Calculated properties

Q: What does PBE give for Tl₃AsSeS₂ in Cm, No. 8 (remark: doubtful: it includes the strain energy of another functional's geometry)?
A: The excess enthalpy over a mechanical mixture of R3m Tl₃AsSe₃ and R3m Tl₃AsS₃ is 0.631 meV per atom.

Task: estimate the HSE06+D4 result for neutral P on the Al site (next to 3 As and 1 P) in Al₂PAs in R3m, No. 160 (64-atom cell).
Answer: computed largest gap near EF 1.030 eV and computed HOMO-LUMO energy gap ΔEHL 0.566 eV

Q: What does PBEsol give for scandium gallium nitride (ScGaN₂) in P3m1, No. 156?
A: The heat of formation is -1.13 eV atom⁻¹.

Task: estimate the PBE+D3(BJ) result for a sheet of Sb4Se3Te3 in Pm (3 layers) (remark: doubtful).
Answer: VBM depth below vacuum 5.18 eV

Q: What does PBE give for the (110) facet of gallium antimonide (GaSb) in P4/mmm, No. 123 (8.7 Å film)?
A: The ⟨dNN⟩ is 2.856 Å, the slab thickness d between the centres of the outermost atoms is 5.832 Å and the minimum nearest-neighbour distance is 2.842 Å.

Q: What does PBEsol+D3(BJ) give for a neutral P vacancy (next to 2 B) in B₃AlP₄ in P4̄m2, No. 115 (32-atom cell)?
A: The total magnetic moment per cell is 0.958 μB and the highest spin moment of any atom is 0.054 μB.

Task: estimate the PBE+D3(BJ) result for tungsten molybdenum telluride (WMoTe₄) in Pm, No. 6.
Answer: lattice constant a 6.291 Å, b 3.489 Å, unit-cell edge length c 13.40 Å, density ρ 8.924 g/cm3, ⟨dNN⟩ 2.740 Å and angle between the a and c axes of the conventional cell 90.29 deg

Q: What does PW91 give for MgBe₅B₄O₁₂ in P2/m, No. 10 (remark: doubtful: it includes the strain energy of another functional's geometry)?
A: The excess enthalpy over a mechanical mixture of Pnnm Mg₃B₂O₆ and Pnnm Be₃B₂O₆ is 51.79 meV per atom.